DFT results

1. alpha-alumina, interstitial Pt, charge 0, atom: O with 2 Al at 1.74 to 1.84 Å and 1 Pt at 1.91 Å, 1.9 Å from the defect: r2SCAN meta-GGA QTAIM atomic charge of O in the ground state -1.39 e, shift in the QTAIM atomic charge of O from its value in the defect-free crystal 0.28 e
2. dehydrated amorphous SiO2 with strained, exposed Si sites and 1.4 free OH/nm², surface O atom (bonded to H and Si; 0.8 Å below the adsorbate-free surface's top heavy atom) beside reacted acetylacetone (enol) (split into C5H7O2 (on Si) and H (on O)), θ = 0.69 nm⁻²: r2SCAN on r2SCAN+rVV10 geometries (remark: one small patch, and a learned potential made the glass; the surface is metastable, as it has a lower form; other products may be lower) Q_Bader of O (ground state) -1.46 e, q_Bader(O) with the core hole (hole charge included) -0.99 e
3. fluorinated monoclinic HfO2(-111), with 18.3 F per nm², surface O atom (bonded to 3 Hf; 4.7 Å below the adsorbate-free surface's top heavy atom; one of 3 alike) beside intact adsorbed aniline, coverage 0.76 per nm²: r2SCAN on r2SCAN+rVV10 geometries (remark: the surface is metastable, as it has a lower form; a bond of the surface opens) Q_Bader of O (ground state) -1.27 e, q_Bader(O) with the core hole (hole charge included) -0.77 e, spread of the O 1s initial-state shifts across like atoms (highest minus lowest) 0.24 eV
4. amorphous InGaZnO4 with 6.9 OH per nm², surface O atom (bonded to Zn and Ga, and to C of the adsorbate; 0.4 Å below the adsorbate-free surface's top heavy atom) beside intact adsorbed CF2, coverage 0.86 per nm²: r2SCAN on r2SCAN+rVV10 geometries (remark: one small patch, and a learned potential made the glass; the surface is metastable, as it has a lower form; a bond of the surface opens) Q_Bader of O (ground state) -1.23 e, q_Bader(O) with the core hole (hole charge included) -0.74 e
5. Mo(110)-(2×1)-O (θ = 1/2, 3-fold hollow sites), surface O atom (bonded to 3 Mo, and to Si of the adsorbate; 0.3 Å above the adsorbate-free surface's top heavy atom) beside the adsorbed product of the step SiMe3(NMe2) → SiMe3* + NMe2*, θ = 0.89 nm⁻²: r2SCAN on r2SCAN+rVV10 geometries (remark: the product may have lower forms) Q_Bader of O (ground state) -1.43 e, q_Bader(O) with the core hole (hole charge included) -0.92 e